Simulation summary

gaseous Co(acnac)2, acnac: 4-methylamino-3-penten-2-onato
functional: r2SCAN-D4//PBE0-D3(BJ)
remark: a ground state's spin is unsure
energy of the doublet relative to the quartet: 12.7 kJ/mol

gaseous Co(acac)2, acac: acetylacetonato
functional: r2SCAN-D4//PBE0-D3(BJ)
energy of the doublet relative to the quartet: 17.3 kJ/mol

gaseous Co(NH2NH)Cl
functional: PW6B95-D3(BJ)//ωB97X-D3(BJ)
energy of the doublet relative to the quartet: 35.8 kJ/mol